DFT results

Q: What does HSE06 give for Ge on Al's site next to Li on Al's site in wurtzite AlN (space group P63mc) (charge +1, spin 1, about C1 symmetry, nucleus: Li with 4 N at 1.90 to 2.30 Å, part of the defect, 2.17 Å from the atom with the most spin) (remark: the ground state is unsure)?
A: The isotropic ⁷Li hyperfine coupling a is -2.38 MHz, the axial ⁷Li hyperfine coupling b (A∥ = a + 2b) is -1.65 MHz, the quadrupole coupling eQVzz/h of ⁷Li is 0.39 MHz, the field-gradient asymmetry η is 0.42, the net spin on the atom (in its Voronoi cell) is 0.072 electrons and the net p spin on the atom (in its PAW sphere) is 0.008 electrons.

Task: estimate the PBEsol on HSE06 geometries result for Fe incorporated on the Ga sublattice next to Li incorporated on the Ga sublattice in GaN (charge -2, spin 5/2, about Cs symmetry, nucleus: Li with 4 N at 2.03 to 2.08 Å, part of the defect, 3.13 Å from the atom with the most spin).
Answer: isotropic ⁷Li hyperfine coupling a 0.93 MHz, axial ⁷Li hyperfine coupling b (A∥ = a + 2b) 0.93 MHz, quadrupole coupling eQVzz/h of ⁷Li -0.06 MHz and net spin on the atom (in its Voronoi cell) 0.014 electrons

Q: What does PBEsol on HSE06 geometries give for Ca incorporated on the Hf sublattice next to the Li interstitial in monoclinic HfO2 (space group P21/c, no. 14) (charge 0, spin 1/2, about C1 symmetry, nucleus: Li with 4 O at 1.88 to 1.99 Å, 1 Ca at 2.34 Å and 1 Hf at 2.61 Å, part of the defect, 3.93 Å from the atom with the most spin) (remark: this charge is never the stable one)?
A: The isotropic ⁷Li hyperfine coupling a is -0.20 MHz, the axial ⁷Li hyperfine coupling b (A∥ = a + 2b) is 0.30 MHz, the quadrupole coupling eQVzz/h of ⁷Li is -0.42 MHz and the net spin on the atom (in its Voronoi cell) is 0.000 electrons.

Q: What does r²SCAN on HSE06 geometries give for Li incorporated on the Ga sublattice next to S incorporated on the O sublattice in β-Ga2O3 (space group C2/m, no. 12) (charge +1, spin 1/2, on the Ga site with 4 O at a mean 1.84 Å and the O site with 3 Ga at a mean 1.91 Å, about C1 symmetry, nucleus: Li with 4 O at 1.79 to 2.22 Å, 1 S at 2.47 Å and 1 Ga at 2.50 Å, part of the defect, 2.47 Å from the atom with the most spin) (remark: this charge is never the stable one)?
A: The isotropic ⁷Li hyperfine coupling a is -1.02 MHz, the axial ⁷Li hyperfine coupling b (A∥ = a + 2b) is 1.04 MHz, the quadrupole coupling eQVzz/h of ⁷Li is 0.33 MHz and the net spin on the atom (in its Voronoi cell) is -0.001 electrons.